compound; space group; system; functional; remark; result
monoclinic HfO2; P21/c; Mg on Hf's site next to a vacancy of O, charge -1, spin 1/2, on the O site with 3 Hf at a mean 2.08 Å, about C1 symmetry, nucleus: O with 3 Hf at 2.08 to 2.21 Å and 1 Mg at 2.33 Å, 4.43 Å from the atom with the most spin; r²SCAN on HSE06 geometries; in a test radical the isotropic part was over 25% off the all-electron value; "¹⁷O A_iso -17.1 MHz; ¹⁷O anisotropic hfi parameter (A∥ − a)/2 -4.34 MHz"
alpha-quartz SiO2; P3221; C on Si's site next to F on O's site, charge 0, spin 1/2, about C1 symmetry, nucleus: O with 2 Si at 1.61 Å, 3.76 Å from the atom with the most spin; HSE06 hybrid DFT; -; "¹⁷O A_iso -5.87 MHz; ¹⁷O anisotropic hfi parameter (A∥ − a)/2 -0.50 MHz; CQ(¹⁷O) -5.56 MHz; ηQ 0.20; site spin magnetisation (Voronoi-cell integration) 0.004 electrons; Ns↑ − Ns↓ in the atom's PAW sphere 0.001 electrons"